Relaxed structures from a DFT study of C on Si's site next to Ge on Si's site in SiO2 (P3221)

They can include metastable forms and reference structures, such as a clean host or a free molecule. Learned potentials proposed many of the starting structures, and made any amorphous part.

A periodic cell (CGeO96Si46, charge -2), relaxed in HSE06:
144
Lattice="-12.2981 4.2602 0 -2.4596 -12.7805 0 7.3788 4.2602 10.8321" pbc="T T T"
Si -5.95 -10.506 0.002
Si -3.514 -6.422 0.03
Si -11.041 -1.996 0.012
Si -6.046 -2.038 0.036
Si -8.538 2.276 0.024
O -11.713 -6.075 0.095
Si -1.236 -1.964 0.126
O -4.489 -10.336 0.534
O -7.058 -6.046 0.631
O -9.595 -1.711 0.669
O -12.04 2.48 0.688
O -7.105 2.529 0.698
O -1.506 -10.012 0.84
O -2.163 -5.934 0.751
O -4.653 -1.713 0.766
O -4.614 -6.813 1.14
O -7.126 -2.499 1.137
O -4.621 1.853 1.099
O -9.519 -6.777 1.157
O -12.038 -2.531 1.162
O -9.56 1.762 1.159
O -2.209 -2.411 1.331
Si -11.069 -6.448 1.543
Ge -3.306 -11.233 1.74
Si -6.067 -6.595 1.777
Si -8.564 -2.224 1.794
Si -11 2.021 1.822
Si -6.038 2.01 1.793
Si -1.17 -6.525 1.877
Si -3.698 -2.297 1.935
O -11.68 -7.759 2.263
O -6.619 -7.97 2.392
O -4.205 -3.778 2.352
O -9.051 -3.608 2.442
O -2.378 0.547 2.407
O -6.54 0.603 2.422
O -11.465 0.633 2.487
O -1.779 -7.811 2.567
O -11.034 -5.283 2.687
O -8.469 -1.092 2.936
O -3.513 -9.814 3.042
O -6.025 -5.518 2.98
O -1.006 -5.401 3.017
O 1.388 -1.121 2.973
O -6 3.076 3.007
O -3.791 -1.421 3.279
Si -10.062 -4.287 3.499
Si -9.989 4.347 3.505
Si -7.467 -8.592 3.609
Si -2.685 -8.626 3.638
Si -5.081 -4.362 3.577
Si -0.092 -4.255 3.643
Si -7.483 0.004 3.586
Si -2.903 -0.109 3.71
O -6.007 -3.209 4.214
O -10.915 -3.13 4.229
O -8.373 1.168 4.25
O -8.347 -7.458 4.332
O -1.059 -3.139 4.263
O 1.41 1.145 4.3
O -3.639 -7.523 4.399
O -9.182 -5.025 4.633
O -3.835 0.895 4.583
O -8.926 3.718 4.558
O -4.131 -4.959 4.73
O -6.606 -0.702 4.735
O -4.022 3.545 4.699
O -1.624 -9.102 4.798
O 0.861 -4.872 4.791
O -1.776 -0.656 4.769
Si -8.493 2.368 5.32
Si -8.545 -6.283 5.406
Si 1.324 -6.287 5.407
Si -6.086 -2.086 5.369
Si -1.227 -2.015 5.403
Si 1.336 2.298 5.42
Si -3.681 -6.328 5.462
Si -3.64 2.198 5.489
O -2.142 2.37 6.048
O -7.072 2.648 6.026
O -2.228 -6.055 6.108
O -7.147 -5.888 6.11
O -9.545 -1.814 6.108
O -4.669 -1.825 6.066
O 0.215 -1.73 6.059
O 2.801 2.515 6.063
O 2.727 -2.328 6.443
O 0.27 -6.78 6.515
O -7.107 -2.623 6.495
O -2.219 -2.603 6.535
O 0.362 1.812 6.613
O -7.072 6.007 6.584
O -4.718 -6.653 6.665
O -4.618 2.02 6.757
Si -1.151 -6.505 7.213
Si -8.501 -2.321 7.237
Si -3.63 -2.232 7.227
Si 1.287 -2.202 7.154
Si -1.107 2.027 7.224
Si 3.777 2.001 7.234
Si -6.138 2.15 7.246
Si -6.163 -6.345 7.317
O 0.863 -3.604 7.824
O -6.697 0.748 7.761
O -1.617 -7.869 7.918
O 3.246 -7.94 7.898
O 3.26 0.614 7.863
O -4.18 -3.49 8.043
O -1.507 0.688 7.998
O -4.267 5.08 7.995
O -3.429 -0.988 8.206
O -1.016 -5.353 8.326
O 1.337 -1.093 8.321
O -1.107 3.229 8.303
O 3.999 -5.462 8.366
O -6.08 -5.198 8.446
O 3.841 3.099 8.406
O -6.143 3.245 8.43
Si -0.057 -4.247 8.997
Si -7.25 -0.147 8.996
Si 2.374 -0.083 9.016
Si -2.546 0.039 9.042
Si -0.125 4.271 9.028
Si 2.285 -8.514 9.066
Si -5.174 4.337 9.107
Si -5.137 -4.1 9.197
O 1.32 -7.38 9.647
O -1.019 -3.12 9.64
O -5.906 -0.81 9.594
O -3.497 1.166 9.683
O -1.035 5.393 9.725
O 1.531 1.029 9.81
O 6.161 1.127 9.845
O 4.185 -3.432 9.943
O -6.056 -3.049 9.984
O 3.332 -0.909 10
O 0.88 -4.868 10.132
O 0.798 3.541 10.126
O -4.148 -4.888 10.207
O -1.662 -0.644 10.202
O -4.204 3.633 10.189
O 5.646 3.637 10.241
C -5.756 -1.75 10.655
Si -1.137 -2.031 10.822

A periodic cell (CGeO96Si46, charge +1, net moment 1 μB), relaxed in HSE06:
144
Lattice="-12.2981 4.2602 0 -2.4596 -12.7805 0 7.3788 4.2602 10.8321" pbc="T T T"
Si -6.104 -10.496 0.009
Ge -13.51 -6.308 0.001
Si -6.06 -2.032 0.014
Si -1.192 -2.016 0.05
Si -8.549 2.275 0.006
O -4.629 -10.252 0.636
O -2.16 -6.197 0.594
O -7.092 -5.962 0.626
O -11.995 -5.832 0.634
O -9.54 -1.793 0.623
O -4.62 -1.741 0.67
O -12.03 2.492 0.674
O -7.105 2.555 0.663
O -4.663 -6.812 1.119
O -9.573 -6.667 1.147
O -2.232 -11.132 1.247
O -11.986 -2.558 1.153
O -7.076 -2.499 1.173
O -2.193 -2.511 1.216
O -9.557 1.766 1.154
O -4.641 1.817 1.176
Si -3.697 -10.79 1.846
Si -1.138 -6.587 1.8
Si -6.114 -6.514 1.78
Si -11.014 -6.412 1.813
Si -8.537 -2.26 1.797
Si -11.003 2.002 1.817
Si -6.106 2.024 1.811
Si -3.654 -2.26 1.851
O -6.674 -7.901 2.363
O -11.594 -7.794 2.401
O -6.619 0.623 2.406
O -1.655 -7.959 2.464
O -9.039 -3.637 2.46
O -4.207 -3.633 2.485
O 0.789 -3.637 2.473
O -1.808 0.628 2.452
O -1.077 -5.426 2.914
O -3.575 -9.661 2.982
O -6.005 -5.438 2.971
O -10.933 -5.331 3.006
O -3.617 -1.156 3.023
O -8.486 -1.132 2.95
O 1.385 -1.121 2.955
O -6.027 3.1 3.008
Si -7.534 -8.518 3.579
Si -2.61 -8.543 3.632
Si -0.166 -4.28 3.601
Si -7.531 -0.003 3.579
Si -2.678 -0.013 3.647
Si -9.989 4.291 3.588
Si -5.114 -4.281 3.653
Si -9.943 -4.23 3.652
O -3.526 -7.374 4.239
O -1.14 -3.161 4.227
O -8.451 1.133 4.249
O -8.467 -7.397 4.251
O -3.587 1.128 4.32
O 1.366 1.124 4.295
O -6.074 -3.186 4.352
O -10.787 -3.061 4.36
O -6.577 -0.635 4.716
O -1.688 -0.639 4.749
O -9 3.658 4.698
O -4.048 3.688 4.682
O -1.687 -9.162 4.794
O -9.006 -4.891 4.781
O -4.165 -4.906 4.797
O 0.759 -4.874 4.787
Si -8.512 -6.283 5.412
Si -3.618 -6.283 5.423
Si -6.085 -1.983 5.431
Si -1.172 -2.027 5.375
Si -8.533 2.276 5.377
Si -3.545 2.335 5.386
Si 1.318 2.252 5.444
Si 1.323 -6.201 5.498
O -7.05 -6.067 6.043
O -4.615 -1.775 6.046
O 0.301 -1.8 5.975
O -7.078 2.504 6.047
O -2.064 2.537 5.977
O 2.787 2.505 6.049
O -2.167 -6.023 6.067
O -9.579 -1.603 6.268
O 2.76 -2.459 6.544
O -4.609 -6.83 6.576
O 0.295 -6.742 6.61
O -2.148 -2.496 6.57
O 0.345 1.77 6.637
O -4.526 1.978 6.612
O -7.053 6.015 6.579
O -7.089 -2.331 6.663
Si -6.064 -6.569 7.212
Si -1.168 -6.503 7.237
Si -3.604 -2.264 7.204
Si 1.287 -2.246 7.163
Si -1.14 2.029 7.202
Si 3.791 2.02 7.213
Si -6.013 2.106 7.176
Si -8.52 -2.165 7.333
O -6.498 0.598 7.662
O -4.099 -3.656 7.844
O -1.721 0.657 7.812
O -1.674 -7.884 7.883
O 0.78 -3.608 7.858
O 3.269 0.652 7.877
O -4.164 4.867 7.895
O 3.298 -7.785 8.009
O -5.983 -5.428 8.347
O 1.33 -1.09 8.285
O 3.879 3.169 8.34
O -1.101 -5.368 8.383
O -3.557 -1.138 8.361
O -6.04 3.117 8.422
O -1.114 3.148 8.363
O 3.854 -5.316 8.619
Si -5.054 -4.285 8.973
Si -0.159 -4.23 9.016
Si -2.622 0.019 8.984
Si 2.333 -0.047 8.981
Si -0.151 4.255 9.027
Si 2.308 -8.502 9.077
Si -5.092 4.261 9.066
C 4.341 -4.526 9.486
O -6.057 -3.119 9.509
O -3.577 1.14 9.639
O 1.346 -7.381 9.71
O 3.736 -3.418 9.68
O -1.088 -3.103 9.688
O -6.036 5.388 9.718
O -1.06 5.404 9.697
O 1.46 1.04 9.767
O 3.307 -0.861 9.993
O -1.669 -0.585 10.134
O 0.789 3.572 10.142
O -4.178 -4.867 10.191
O 0.801 -4.861 10.155
O -6.936 -0.531 10.207
O -4.166 3.625 10.221
O 5.67 3.627 10.237
Si 3.761 -2.138 10.818
Si -1.169 -1.952 10.815
Si -3.62 2.236 10.823

A periodic cell (CGeO96Si46), relaxed in HSE06:
144
Lattice="-12.2981 4.2602 0 -2.4596 -12.7805 0 7.3788 4.2602 10.8321" pbc="T T T"
Si -8.554 -6.274 0.03
O -7.08 -6.097 0.649
O -2.158 -6.106 0.613
O -11.962 -5.851 0.608
O -9.521 -1.786 0.62
O -4.608 -1.757 0.625
O -11.992 2.497 0.638
O -7.104 2.582 0.619
O -4.663 -10.226 0.651
O -4.618 -6.931 0.981
O -2.216 -10.984 1.143
O -9.534 1.77 1.14
O -4.656 1.801 1.135
O -9.568 -6.696 1.209
O -11.977 -2.512 1.162
O -7.061 -2.491 1.173
O -2.154 -2.471 1.154
Si -6.009 -6.609 1.743
Si -3.663 -10.736 1.803
Si -1.141 -6.54 1.788
Si -11.033 -6.406 1.816
Si -8.525 -2.256 1.796
Si -3.61 -2.238 1.795
Si -10.983 2.009 1.797
Si -6.11 2.043 1.769
O -11.589 -7.783 2.441
O -6.641 0.65 2.368
O -6.521 -7.958 2.469
O -1.647 -7.914 2.456
O -9.033 -3.63 2.456
O -4.11 -3.612 2.461
O -11.491 0.63 2.453
O -1.731 0.672 2.453
O -5.866 -5.465 2.874
O -1.066 -5.398 2.928
O -8.474 -1.127 2.946
O -3.576 -1.109 2.941
O 1.395 -1.124 2.945
O -3.563 -9.633 2.972
O -10.953 -5.301 2.997
O -6.022 3.133 2.951
Si -7.518 -8.537 3.603
Si -2.598 -8.519 3.609
Si -5.039 -4.286 3.592
Si -0.145 -4.256 3.596
Si -9.952 -4.213 3.645
Si -7.511 0.006 3.56
Si -2.654 0.025 3.606
Si -9.987 4.283 3.605
O -8.442 -7.361 4.191
O -3.528 -7.371 4.241
O -1.103 -3.115 4.208
O -6.017 -3.19 4.266
O -8.424 1.129 4.255
O -3.609 1.126 4.283
O 1.353 1.105 4.309
O -10.766 -3.028 4.362
O -6.515 -0.634 4.652
O -1.714 -0.617 4.744
O -9.01 3.634 4.72
O -1.672 -9.15 4.765
O -9.016 -4.884 4.769
O -4.124 -4.891 4.775
O 0.772 -4.845 4.788
O -4.225 3.598 4.826
Si -8.519 -6.281 5.382
Si -3.61 -6.273 5.417
Si -6.057 -2.002 5.365
Si -1.181 -1.998 5.369
Si -8.555 2.246 5.406
Si 1.284 2.255 5.434
Si 1.358 -6.163 5.505
Si -3.713 2.213 5.47
O -7.069 -6.066 6.038
O -4.604 -1.78 6.024
O 0.267 -1.731 6.006
O -2.155 -6.037 6.059
O -2.261 2.468 6.115
O 2.737 2.497 6.078
O -7.153 2.452 6.166
O -9.556 -1.533 6.258
O -2.157 -2.513 6.543
O 2.682 -2.519 6.503
O -7.09 -2.364 6.546
O -7.083 5.985 6.514
O -4.617 -6.797 6.565
O 0.317 -6.718 6.607
O -4.723 1.671 6.615
O 0.25 1.795 6.58
Si -6.076 -6.562 7.206
Si -1.154 -6.517 7.227
Si -3.608 -2.278 7.191
Si 1.253 -2.235 7.173
Si -1.201 2.009 7.237
Si 3.793 2.032 7.202
Si -8.452 -2.044 7.33
Si -6.156 1.928 7.317
O -4.114 -3.673 7.816
O -1.662 -7.906 7.862
O 0.698 -3.582 7.856
O -1.667 0.615 7.889
O 3.286 0.684 7.915
O -4.159 4.849 7.859
O 3.327 -7.679 7.985
O -6.675 0.515 7.959
O -6.005 -5.424 8.347
O 1.369 -1.09 8.297
O 3.947 3.217 8.279
O -1.123 -5.395 8.384
O -3.529 -1.17 8.365
O -6.018 3.064 8.45
O -1.12 3.148 8.377
O 4.059 -5.249 8.567
Si 2.367 -8.446 9.025
Si -5.086 -4.257 8.964
Si -0.2 -4.241 9.021
Si -2.604 -0.028 9.03
Si 2.339 -0.025 9.008
C -7.466 0.067 9.004
Si -5.074 4.231 9.039
Si -0.15 4.262 9.016
O 3.989 -3.193 9.448
O -6.048 -3.07 9.483
O 1.366 -7.384 9.7
O -1.154 -3.147 9.713
O -3.548 1.109 9.669
O 1.41 1.074 9.724
O -5.998 5.383 9.681
O -1.057 5.425 9.662
O 0.776 -4.862 10.143
O 3.275 -0.774 10.084
O -6.651 -0.31 10.067
O -4.2 -4.856 10.172
O -1.66 -0.634 10.189
O -4.118 3.62 10.185
O 0.781 3.598 10.153
O 5.736 3.644 10.163
Si 3.827 -2.152 10.706
Ge -6.128 -1.858 10.708
Si 1.279 -6.231 10.82
Si -3.603 2.235 10.822
Si 1.314 2.24 10.829
Si 6.233 2.263 10.821
Si -1.172 6.556 10.807

A periodic cell (CGeO96Si46, charge -1, net moment 1 μB), relaxed in HSE06:
144
Lattice="-12.2981 4.2602 0 -2.4596 -12.7805 0 7.3788 4.2602 10.8321" pbc="T T T"
Si -3.526 -6.388 0.024
Si -11.008 -1.962 0.011
Si -6.047 -2.033 0.016
Si -8.523 2.271 0.034
Si -1.202 -1.981 0.073
O -11.85 -6.114 0.212
O -4.517 -10.285 0.51
O -7.083 -6.04 0.624
O -2.158 -5.933 0.735
O -9.558 -1.707 0.664
O -4.635 -1.71 0.713
O -12.02 2.487 0.67
O -7.073 2.514 0.687
O -1.653 -10.241 0.954
O -9.556 -6.757 1.134
O -4.622 -6.786 1.135
O -7.099 -2.506 1.141
O -4.584 1.812 1.146
O -12.014 -2.487 1.159
O -9.542 1.765 1.178
O -2.191 -2.451 1.254
Si -11.079 -6.467 1.608
Ge -3.333 -11.02 1.659
Si -6.078 -6.563 1.771
Si -8.541 -2.236 1.797
Si -10.995 2.02 1.821
Si -6.028 2.004 1.808
Si -1.151 -6.495 1.859
Si -3.666 -2.28 1.874
O -11.634 -7.79 2.339
O -6.608 -7.944 2.398
O -4.191 -3.729 2.356
O -9.056 -3.617 2.433
O -2.001 0.459 2.364
O -6.542 0.608 2.438
O -1.729 -7.824 2.518
O 0.812 -3.614 2.494
O -11.041 -5.283 2.724
O -3.459 -9.791 2.988
O -6.03 -5.471 2.958
O -1.025 -5.39 3.02
O -8.446 -1.118 2.952
O 1.375 -1.107 2.962
O -5.983 3.091 3.002
O -3.694 -1.314 3.16
Si -10.061 -4.269 3.512
Si -7.478 -8.554 3.608
Si -2.628 -8.591 3.617
Si -5.075 -4.329 3.564
Si -2.747 -0.079 3.644
Si -7.484 -0.001 3.598
Si -9.982 4.314 3.557
Si -0.112 -4.241 3.653
O -5.991 -3.179 4.217
O -10.921 -3.106 4.224
O -3.612 -7.514 4.35
O -8.378 -7.417 4.297
O -1.087 -3.131 4.279
O -3.677 1.041 4.349
O 1.391 1.134 4.3
O -8.396 1.15 4.253
O -8.959 3.678 4.636
O -9.182 -4.986 4.66
O -4.113 -4.949 4.696
O -4.046 3.615 4.732
O -1.611 -9.114 4.775
O 0.839 -4.858 4.802
O -6.587 -0.673 4.753
O -1.759 -0.643 4.809
Si -8.546 -6.263 5.403
Si -3.658 -6.315 5.424
Si 1.32 -6.271 5.41
Si -6.075 -2.064 5.379
Si -1.217 -2.015 5.434
Si -3.606 2.23 5.421
Si -8.501 2.315 5.363
Si 1.34 2.289 5.423
O -2.128 2.422 6.025
O -2.201 -6.061 6.064
O -7.136 -5.89 6.097
O -9.539 -1.793 6.096
O -4.644 -1.815 6.056
O 0.239 -1.754 6.064
O 2.807 2.508 6.051
O -7.072 2.566 6.059
O 0.284 -6.773 6.535
O -7.093 -2.596 6.51
O 2.737 -2.399 6.492
O -4.691 -6.64 6.626
O -2.206 -2.57 6.587
O 0.357 1.827 6.614
O -4.603 1.874 6.636
O -7.063 6.006 6.58
Si -1.155 -6.512 7.202
Si -8.506 -2.31 7.225
Si -3.636 -2.211 7.245
Si 1.29 -2.233 7.178
Si -1.118 2.041 7.215
Si 3.783 1.991 7.224
Si -6.079 2.071 7.233
Si -6.136 -6.355 7.285
O 0.84 -3.626 7.847
O 3.254 0.605 7.843
O -6.603 0.682 7.832
O -1.639 -7.876 7.897
O 3.24 -7.933 7.877
O -1.551 0.686 7.947
O -4.204 5.052 7.947
O -4.203 -3.464 8.064
O -3.493 -0.975 8.248
O -1.059 -5.362 8.325
O 1.342 -1.115 8.335
O -1.12 3.219 8.317
O 3.98 -5.467 8.379
O -6.062 -5.221 8.437
O 3.845 3.089 8.401
O -6.025 3.19 8.393
Si 2.297 -8.528 9.046
Si -0.106 -4.255 9
Si -7.284 -0.156 9.033
Si 2.365 -0.074 9.005
Si -2.567 0.062 9.028
Si -0.136 4.273 9.024
Si -5.11 4.327 9.069
Si -5.131 -4.132 9.199
O -1.055 -3.12 9.641
O 1.337 -7.398 9.656
O -3.502 1.198 9.677
O -1.041 5.405 9.718
O -6.031 -0.853 9.782
O 1.507 1.043 9.774
O -6.087 5.393 9.769
O 4.139 -3.406 9.929
O -6.096 -3.105 10.012
O 3.336 -0.863 10.009
O 0.815 -4.891 10.15
O 0.789 3.556 10.129
O -4.143 -4.882 10.23
O -1.683 -0.63 10.183
O 5.682 3.641 10.216
O -4.152 3.676 10.194
C -5.845 -1.886 10.708
Si 1.381 -6.258 10.82
Si -1.16 -2.014 10.81
